formula & case & functional & intrinsic atomic orbital charge on Ni [e] & intrinsic atomic orbital charge on the benzotriazole ligand [e] & mean intrinsic atomic orbital charge per water ligand [e] & intrinsic atomic orbital charge on the most positive H [e] & spin population on Ni \\
\hline
monocation [Ni(C$_6$H$_4$N$_3$)(H$_2$O)$_5$]⁺ in water solution & octahedral, triplet, ligand bound by 1 ring N; ligand, in any protonation state: benzotriazole & ωB97M-V/SMD//B3LYP-D4 with no outer waters & 1.38 & -0.76 & 0.07 & 0.433 & 1.77 \\